First-principles data

r2SCAN gives Ag7As (Fm-3m) a Bader volume averaged over Ag sites of 17.2 Å^3 and a Bader volume averaged over As sites of 19.3 Å^3.